TaNb3Se2 (P4mm)
functional: optB88-vdW
remark: doubtful: it includes the strain energy of another functional's geometry
ΔE_mix vs. P4/nmm Ta2Se and P4/nmm Nb2Se: -20.59 meV/atom